Compound  Symmetry  System  Method  Result
K3Ga3Sn12Ge8  Pm-3n  (111) surface  r2SCAN  γ_surf 0.63 J m⁻²
Cu₃GaS₄  Pmn2₁  -  r2SCAN  root-mean-square band velocity at EF 2.94 10⁵ m/s; ωp (E ∥ a) 2.83 eV; Drude plasma frequency for E ∥ b 2.46 eV; intraband plasma frequency for c-axis polarisation 3.32 eV
ZnBeTe₂  I4̄2d  -  r2SCAN with the gap of HSE06, with independent particles  imaginary refractive index k of the film at 633 nm 0.00; film refractive index at 633 nm 2.84
ZnBe2O3  I-4m2  -  r2SCAN  ε_elec from r2SCAN 3.37
Sr₂SF₂(011̄1) slab  P3̄m1  -  r2SCAN  γ_surf 0.42 J m⁻²
Gd₂CuO₄  I4/mmm  -  derived from displacements and Berry phases for the dielectric response (r2SCAN+U)  average frequency ω_avg of the polar lattice vibrations 178 cm⁻¹
TlAg₂InO₄  P3̄m1  temperature: 300, grain: 50  Boltzmann equation in PET-MAD, on a structure that the potential relaxed and DFT didn't  off-diagonal share of the lattice thermal conductivity at 300 K in an MLIP-based BTE calculation 2.84 %; relative weight of the four-phonon channel in the scattering of phonons that carry heat, from MLIP-based Boltzmann transport at 300 K 15.8 %; MLIP-BTE mean free path Λ50 at 50% thermal conductivity accumulation at 300 K 25.5 nm; MLIP lattice thermal conductivity in the a direction at 300 K from the phonon BTE 6.96 W m-1 K-1; MLIP-BTE κl ∥ b at 300 K 6.96 W m-1 K-1; lattice thermal conductivity along [001] at 300 K obtained by solving the BTE with MLIP force constants 7.25 W m-1 K-1
CuIn2PS2  I-4m2  temperature: 300, mass of: S, mass: 79.0  Boltzmann equation in PET-MAD, on a structure that the potential relaxed and DFT didn't, with S's mass set to 79  relative coherence contribution to the lattice thermal conductivity at 300 K (BTE, machine-learned potential, mass of one element modified) 1.45 %; proportion of heat-carrying phonon scattering due to 4-phonon interactions at 300 K (Peierls-Boltzmann equation, machine-learning force field, one element assigned a different mass) 18.3 %; phonon MFP at 50% κL accumulation at 300 K from the MLIP-based BTE with the atomic mass of one element modified 158.2 nm; phonon BTE thermal conductivity in the a direction at 300 K from an ML potential with a modified mass for one atomic species 7.20 W m-1 K-1; κL along b at 300 K (BTE, MLIP, one element's mass modified) 7.20 W m-1 K-1; lattice thermal conductivity along the c axis at 300 K (BTE, machine-learning potential) with the atomic mass of one element changed 5.58 W m-1 K-1
Ca₂YN₂  P3̄m1  -  PBEsol  ρ(300 K) for 8 nm × 8 nm wire 29.3 μΩ cm
Na3CaFe2(PO4)3  C2/c  -  r2SCAN+U  E_form -2.49 eV per atom
FeRu₃Si₆  Pbcn  -  HSE06  theoretical smallest direct band-gap energy Eg,dir 1.30 eV
Li₂Cu₄TaVS₈  P4̄2m  temperature: 300  Boltzmann equation in the hybrid HSE06  mean phonon thermal conductivity at 300 K from Boltzmann transport with the HSE06 hybrid functional 4.40 W m-1 K-1; κL along the lowest-κL direction (HSE06, 300 K) 1.69 W m-1 K-1; ratio of the largest to the smallest principal lattice thermal conductivity at 300 K calculated with the HSE06 hybrid functional 3.4; mean relative phonon linewidth at 300 K (HSE06) 3.4 %; κC/(κP + κC) at 300 K (phonon BTE, HSE06) 3.07 %